At the r2SCAN+rVV10 level, Si$_2$Cl$_6$ on dried a-SiO$_2$, free OH density 1.4 × 10¹⁴ cm⁻², with strained, exposed Si (non-dissociative adsorption, θ = 0.69 nm⁻²) (remark: one small patch, and a learned potential made the glass; the surface is metastable, as it has a lower form; at best metastable, as a reacted form is lower in r2SCAN+rVV10) shows a surface preparation energy (distortion to the adsorption geometry) of 0.01 eV, a ΔE$_{def}$ of the adsorbate of 0.06 eV, a ΔE$_{int}$ of the deformed adsorbate and slab of -0.82 eV and a dispersion component of the adsorption energy from the nonlocal correlation functional of -0.57 eV.